{"formula": "RhY2Si3", "sg": "P63/mmc, hexagonal", "case": "Ca_Y defect (next to 12 Si), 1 out of 8", "xc": "DFT-HSE06", "average DOS within approximately ±0.4 eV of the Fermi level [states/eV per atom]": 0.255}
{"formula": "Hf4NiSi", "sg": "I422", "case": "Mn substituting for Ni, 1 in 4", "xc": "DFT-r2SCAN", "remark": "doubtful: the average over energy may be far from the value at the Fermi level itself, and can even change the other way", "average DOS within approximately ±0.4 eV of the Fermi level [states/eV per atom]": 0.978}
{"formula": "WFe2Ni", "sg": "I-4m2", "case": "Mn substituting for W, 1 in 8", "xc": "DFT-PBEsol", "remark": "doubtful", "average DOS within approximately ±0.4 eV of the Fermi level [states/eV per atom]": 0.954, "spin polarization near the Fermi level [%]": -13.21, "total spin magnetic moment of the cell [μ_B]": 19.97, "maximum site-projected spin moment [μ_B]": 2.331}
{"formula": "Ni2Si", "sg": "Pmmn, orthorhombic", "xc": "DFT-r2SCAN", "average DOS within approximately ±0.4 eV of the Fermi level [states/eV per atom]": 0.413}